DFT results

PBEsol run on Cu1 Rh8 (I4/mmm) finished: frequency of the lowest Γ-point optical mode (negative values denote imaginary frequencies) = 140.6 cm-1
EAM (force field) run on Au1 Fe1 Ni2 (R-3m) finished: frequency of the lowest Γ-point optical mode (negative values denote imaginary frequencies) = 55.70 cm-1
MACE-MPA-0 (machine-learned potential) run on Y2Ti2Rh3 (R-3m) finished: frequency of the lowest Γ-point optical mode (negative values denote imaginary frequencies) = 84.91 cm-1
LDA run on Fe2PdB2 (P4/mbm) finished: frequency of the lowest Γ-point optical mode (negative values denote imaginary frequencies) = -47.72 cm-1
PBEsol run on LuScRh2Te2 (P-4m2) finished: frequency of the lowest Γ-point optical mode (negative values denote imaginary frequencies) = 109.1 cm-1
MACE-MPA-0 (machine-learned potential) run on Ag1 Cu5 (P2/m) finished: frequency of the lowest Γ-point optical mode (negative values denote imaginary frequencies) = 67.79 cm-1
HISS run on MoCoGaC (P-6m2) finished: frequency of the lowest Γ-point optical mode (negative values denote imaginary frequencies) = 89.00 cm-1
MACE-MPA-0 (machine-learned potential) run on Y2MnNi4P3 (P-4m2) finished: frequency of the lowest Γ-point optical mode (negative values denote imaginary frequencies) = 101.0 cm-1
Stillinger-Weber (force field) run on Hg2Zn5Se7 (I-4m2) finished: frequency of the lowest Γ-point optical mode (negative values denote imaginary frequencies) = 32.11 cm-1
PET-MAD-S 1.6 (machine-learned potential) run on In1 Ru1 Sc1 Ti1 (P4mm) finished: frequency of the lowest Γ-point optical mode (negative values denote imaginary frequencies) = 93.16 cm-1
PBEsol run on Au8Zn3 (C2/m) finished: frequency of the lowest Γ-point optical mode (negative values denote imaginary frequencies) = 37.92 cm-1
PBEsol run on Mn1 Ni1 Sn1 (P63/mmc) finished: frequency of the lowest Γ-point optical mode (negative values denote imaginary frequencies) = 78.84 cm-1
PBEsol run on Ag4 Au1 (I4/mmm) finished: frequency of the lowest Γ-point optical mode (negative values denote imaginary frequencies) = 57.02 cm-1
PET-MAD-S 1.6+D3(BJ) (machine-learned potential) run on Al2 Se5 (C2/m) finished: frequency of the lowest Γ-point optical mode (negative values denote imaginary frequencies) = -65.82 cm-1
HSE12s run on Na3VSSe3 (R3m) finished: frequency of the lowest Γ-point optical mode (negative values denote imaginary frequencies) = 32.55 cm-1
PBEsol run on HfTiO4 (P-421m), +1% biaxial strain in the (001) plane (remark: doubtful) finished: frequency of the lowest Γ-point optical mode (negative values denote imaginary frequencies) = 32.18 cm-1
PET-OMat-S (machine-learned potential) run on Ba1 Cl8 Sr1 Zn2 (I-4) finished: frequency of the lowest Γ-point optical mode (negative values denote imaginary frequencies) = 44.71 cm-1
MACE-MPA-0 (machine-learned potential) run on Co1 Fe1 Pd1 (Imm2) finished: frequency of the lowest Γ-point optical mode (negative values denote imaginary frequencies) = 137.8 cm-1
PBEsol run on Cu1 La1 O1 S1 (P4/nmm), fixed LaCuOSe cell finished: frequency of the lowest Γ-point optical mode (negative values denote imaginary frequencies) = 46.79 cm-1, ⟨ε_∞⟩ = 7.562, polarization-averaged long-wavelength refractive index = 2.750
r²SCAN run on Al2 S1 Te1 (P4/mmm) finished: frequency of the lowest Γ-point optical mode (negative values denote imaginary frequencies) = -211.5 cm-1
PET-OMat-S (machine-learned potential) run on LaNiRuSi2 (P4/nmm) finished: frequency of the lowest Γ-point optical mode (negative values denote imaginary frequencies) = 81.71 cm-1
SevenNet-0 (machine-learned potential) run on Al5P2BiSb2 (R3m) finished: frequency of the lowest Γ-point optical mode (negative values denote imaginary frequencies) = 33.72 cm-1
PET-OMat-S (machine-learned potential) run on YbBiO4 (I41/amd) finished: frequency of the lowest Γ-point optical mode (negative values denote imaginary frequencies) = 48.60 cm-1
PBEsol run on Cr3 Ru4 Zn1 (R-3m) finished: frequency of the lowest Γ-point optical mode (negative values denote imaginary frequencies) = 98.83 cm-1